DFT results

DFT (PBEsol) predicts that trigonal cesium bismuth fluoride (Cs2BiF6) in No. 164 has a modulus of rigidity (Hill average) of 9.36 GPa, a modulus of elasticity (Hill average) of 24.45 GPa, a C11 of 35.46 GPa, a C12 of 16.11 GPa, a C13 of 14.97 GPa and a C33 of 27.31 GPa.
PET-MAD-S 1.6 (machine-learned potential) gives orthorhombic La4PtSeTe2 in No. 74 a modulus of rigidity (Hill average) of 26.25 GPa, a modulus of elasticity (Hill average) of 68.52 GPa, a maximum zone-centre vibrational frequency of the computational cell of 167.1 cm^-1, a Poisson's ratio (Voigt–Reuss–Hill average) of 0.305, a longitudinal sound velocity v_l (polycrystalline) of 3.607 km/s and a transverse acoustic velocity v_T in polycrystalline form of 1.911 km/s.
PET-MAD-S 1.6 (machine-learned potential) gives monoclinic Al5GaNP3As2 in No. 6 a modulus of rigidity (Hill average) of 50.36 GPa, a modulus of elasticity (Hill average) of 125.8 GPa, a maximum zone-centre vibrational frequency of the computational cell of 558.2 cm^-1, a ΔE_mix vs. Pm Ga6NP3As2 and Pm Al6NP3As2 of 15.97 meV atom⁻¹, a Poisson's ratio (Voigt–Reuss–Hill average) of 0.249 and a hardness (Vickers, empirical estimate) of 7.604 GPa.
hybrid DFT (HSE06) predicts that orthorhombic strontium indium gallium oxide (SrInGaO4) in No. 74 has a modulus of rigidity (Hill average) of 34.80 GPa, a modulus of elasticity (Hill average) of 96.40 GPa, a ΔE_mix vs. Fd-3m SrIn2O4 and Fd-3m SrGa2O4 of 9.487 meV atom⁻¹, a Poisson's ratio (Voigt–Reuss–Hill average) of 0.385, a longitudinal sound velocity v_l (polycrystalline) of 5.656 km/s and a transverse acoustic velocity v_T in polycrystalline form of 2.447 km/s.